Q: What does r2SCAN+rVV10 with HSE06 band edges give for the YN (100) (Fm-3m)/BiVO₄ (010) (C2/c) interface?
A: The valence band discontinuity ΔE_v (positive if higher in YN) is 2.19 eV and the conduction band discontinuity ΔE_c (positive if higher in YN) is 0.117 eV.

Q: What does r2SCAN+rVV10 give for R-3m Ba3As2O8(01-12) on P21/c TaON(111)?
A: The interfacial work of separation is 0.959 J m⁻², the smallest cross-interface atomic separation is 2.09 Å and the interface dipole is -1.77 eV.

Q: What does r2SCAN+rVV10 give for Pnma MoO3(100) on F-43m AlP(110)?
A: The interfacial work of separation is 0.997 J m⁻², the smallest cross-interface atomic separation is 1.67 Å and the interface dipole is 1.21 eV.

Q: What does r2SCAN+rVV10 give for MgAl₂C₂ (10-11) (P-3m1) covered by SrZnF₄ (101) (I4₁/a)?
A: The interfacial work of separation is 1.76 J m⁻², the smallest cross-interface atomic separation is 1.78 Å and the interface dipole is 0.509 eV.

Q: What does r2SCAN+rVV10 give for I41/amd YSi2(001) on P21/c Pb2O3(10-1)?
A: The smallest cross-interface atomic separation is 1.58 Å and the interface dipole is -0.993 eV.

Q: What does HSE06 with r2SCAN's spin-orbit shift give for monolayer SnSe₂ stacked on monolayer MoₓW₁₋ₓS₂ (x = 0.75)?
A: The computed bandgap of Mo₀.₇₅W₀.₂₅S₂ is 2.06 eV and the computed bandgap of SnSe₂ is 1.45 eV.

Q: What does r2SCAN+rVV10 give for CoGe (001) (C2/m) covered by Cu (110) (Fm-3m), coincidence cell 3?
A: The smallest cross-interface atomic separation is 2.27 Å and the contact potential is 0.636 eV.

Q: What does r2SCAN+rVV10 give for Sr₂ZnN₂ (001) (I4/mmm) covered by Gd₂BiO₂ (001) (I4/mmm) (remark: this method failed a lab check: work of separation)?
A: The interfacial work of separation is 1.45 J m⁻².